Calculated properties

crystal; symmetry; system; method; remark; result
(010) orthorhombic TaW₃ surface; Cmmm; 6.8 Å film; GGA-PBEsol; -; density of states within about 0.2 eV of the Fermi level 0.861 states/eV per atom
zinc-blende InSb; F-43m; (110) surface, 13.8 Å film; r²SCAN; doubtful: it includes the strain energy of another functional's geometry; surface energy 0.4 J/m2
(0001) α-Co surface; P6₃/mmc; 11.9 Å film; GGA-PBEsol; -; "mean distance to the nearest neighbour 2.398 Å; distance between the film's outermost nuclei 9.837 Å; shortest distance between two atoms 2.390 Å"
In3PSbAs; Pmm2; -; HSE06+D4; doubtful: it includes the strain energy of another functional's geometry; energy of mixing from In3PAs2 and In3PSb2 in the Pmm2 structure 3.052 meV/atom